[r2SCAN+rVV10] an O vacancy near the interface of amorphous Al2O3 on amorphous SiO2, 6.1 Å into the amorphous SiO2 from interface 1, total charge 0, reaction: among the atoms of Si-Si + H2O, a step that breaks O-H and forms Si-H (remark: one path at one site in one model; may include a change elsewhere in the stack; not checked against measurements): FS energy referenced to the separated reactants, neutral site and gas-phase H2O = -4.13 eV